Task: estimate the ωB97M-V//ωB97X-D3(BJ) result for the gas-phase ion-pair formation e⁻ + ZrCp(NH2)3 → ZrCp(NH2)2⁺ + NH2⁻ + e⁻ (remark: not checked against measurements).
Answer: reaction threshold energy from thermochemistry at 0 K 8.95 eV

Q: What does CCSD(T)//ωB97X-D3(BJ) give for gas-phase negative ion formation via e⁻ + SeOCl → SeO + Cl⁻ (remark: not checked against measurements)?
A: The reaction threshold energy from thermochemistry at 0 K is -1.29 eV.

Q: What does r2SCAN-D4//ωB97X-D3(BJ) give for the gas-phase dissociative ionization e⁻ + MoO2(NMe2)2 → MoO(NMe2)2⁺ + O + 2 e⁻ (remark: not checked against measurements)?
A: The reaction threshold energy from thermochemistry at 0 K is 12.98 eV.

Q: What does CCSD(T)//ωB97X-D3(BJ) give for the gas-phase dissociative ionization e⁻ + nHexNH2 → CH3CH2CH2CH2CH2 + CH2NH2⁺ + 2 e⁻ (parent molecule: hexylamine)?
A: The reaction threshold energy from thermochemistry at 0 K is 9.72 eV.

Q: What does B2GP-PLYP-D3(BJ)//ωB97X-D3(BJ) give for gas-phase negative ion formation via e⁻ + BFCl → BF + Cl⁻ (remark: not checked against measurements)?
A: The reaction threshold energy from thermochemistry at 0 K is -0.62 eV.

Task: estimate the B2GP-PLYP-D3(BJ)//ωB97X-D3(BJ) result for the gas-phase dissociative electron attachment e⁻ + Si(NMe2)3(OEt) → Si(NMe2)2(OEt) + NMe2⁻ (remark: not checked against measurements).
Answer: reaction threshold energy from thermochemistry at 0 K 3.80 eV

Q: What does ωB97M-V//ωB97X-D3(BJ) give for the process e⁻ + SnF2(OH) → SnF2⁻ + OH (DEA, gas phase) (remark: not checked against measurements)?
A: The reaction threshold energy from thermochemistry at 0 K is 0.50 eV.

Q: What does PBE0-D3(BJ)//ωB97X-D3(BJ) give for the gas-phase dissociative ionization e⁻ + Se(SiMe3)Cl → Se(SiMe3) + Cl⁺ + 2 e⁻ (remark: not checked against measurements)?
A: The reaction threshold energy from thermochemistry at 0 K is 15.64 eV.

Task: estimate the B2GP-PLYP-D3(BJ)//ωB97X-D3(BJ) result for formation of a rearranged SiH3O⁺ ion via e⁻ + SiH3OO → SiH3O⁺ + O + 2e⁻ in the gas phase (parent molecule: silylperoxyl radical) (remark: not checked against measurements).
Answer: reaction threshold energy from thermochemistry at 0 K 8.63 eV

Q: What does CCSD(T)//ωB97X-D3(BJ) give for the gas-phase electron-impact dissociative ionization e + InBr2I → InBrI⁺ + Br + 2e (remark: not checked against measurements)?
A: The reaction threshold energy from thermochemistry at 0 K is 10.71 eV.

Q: What does B2GP-PLYP-D3(BJ)//ωB97X-D3(BJ) give for the gas-phase dissociative electron attachment e⁻ + GeMe(OMe) → GeMe + OCH3⁻ (remark: not checked against measurements)?
A: The reaction threshold energy from thermochemistry at 0 K is 2.42 eV.

Q: What does CCSD(T)//ωB97X-D3(BJ) give for the gas-phase ion-pair formation e⁻ + PCl2(SMe) → PCl2⁺ + SMe⁻ + e⁻ (remark: not checked against measurements)?
A: The reaction threshold energy from thermochemistry at 0 K is 9.44 eV.

Q: What does CCSD(T)//ωB97X-D3(BJ) give for the gas-phase dissociative electron attachment e⁻ + SH(NEtMe) → S(NEtMe)⁻ + H (remark: not checked against measurements)?
A: The reaction threshold energy from thermochemistry at 0 K is 1.65 eV.

Task: estimate the PBE0-D3(BJ)//ωB97X-D3(BJ) result for the gas-phase dissociative ionization e⁻ + ZrCl3(NEt2) → ZrCl3⁺ + NEt2 + 2 e⁻ (remark: not checked against measurements).
Answer: reaction threshold energy from thermochemistry at 0 K 11.59 eV

Q: What does CCSD(T)//ωB97X-D3(BJ) give for gas-phase negative ion formation via e⁻ + TaOCl2 → TaCl2 + O⁻ (remark: not checked against measurements; a ground state's spin is unsure)?
A: The reaction threshold energy from thermochemistry at 0 K is 6.74 eV.

Task: estimate the B2GP-PLYP-D3(BJ)//ωB97X-D3(BJ) result for the gas-phase dissociative electron attachment e⁻ + GeCl2(NMe3) → GeCl(NMe3)⁻ (as loosely held pieces) + Cl (remark: not checked against measurements).
Answer: reaction threshold energy from thermochemistry at 0 K 3.83 eV

Q: What does CCSD(T)//ωB97X-D3(BJ) give for gas-phase negative ion formation via e⁻ + InF3(CO) → InF2(CO) + F⁻ (remark: not checked against measurements)?
A: The reaction threshold energy from thermochemistry at 0 K is 1.35 eV.

Q: What does ωB97M-V//ωB97X-D3(BJ) give for the gas-phase dissociative electron attachment e⁻ + AlHMeCl → AlHCl + CH3⁻ (remark: not checked against measurements)?
A: The reaction threshold energy from thermochemistry at 0 K is 3.56 eV.

Task: estimate the B2GP-PLYP-D3(BJ)//ωB97X-D3(BJ) result for the gas-phase dissociative electron attachment e⁻ + EtCOMe → CH3CH2CO + CH3⁻ (parent molecule: 2-butanone) (remark: not checked against measurements).
Answer: reaction threshold energy from thermochemistry at 0 K 3.51 eV

Q: What does B2GP-PLYP-D3(BJ)//ωB97X-D3(BJ) give for gas-phase negative ion formation via e⁻ + MoH(CO)4 → Mo(CO)4 + H⁻ (remark: not checked against measurements)?
A: The reaction threshold energy from thermochemistry at 0 K is 1.00 eV.

Q: What does CCSD(T)//ωB97X-D3(BJ) give for the gas-phase dissociative electron attachment e⁻ + AlMe2(SiMe3) → AlMe(SiMe3) + CH3⁻ (remark: not checked against measurements)?
A: The reaction threshold energy from thermochemistry at 0 K is 3.37 eV.

Task: estimate the PBE0-D3(BJ)//ωB97X-D3(BJ) result for the gas-phase dissociative ionization e⁻ + SnCl4(NH3) → SnCl3(NH3) + Cl⁺ + 2 e⁻ (remark: not checked against measurements).
Answer: reaction threshold energy from thermochemistry at 0 K 16.29 eV

Task: estimate the B2GP-PLYP-D3(BJ)//ωB97X-D3(BJ) result for the gas-phase ion-pair formation e⁻ + WF6(SMe2) → WF5(SMe2)⁺ + F⁻ + e⁻ (remark: not checked against measurements).
Answer: reaction threshold energy from thermochemistry at 0 K 8.34 eV

Q: What does PBE0-D3(BJ)//ωB97X-D3(BJ) give for the gas-phase ion-pair formation e⁻ + Ni(OH)(Me-amd) → Ni(OH)⁺ + Me-amd⁻ + e⁻ (Me-amd: N,N'-dimethylacetamidinato) (remark: not checked against measurements)?
A: The reaction threshold energy from thermochemistry at 0 K is 10.39 eV.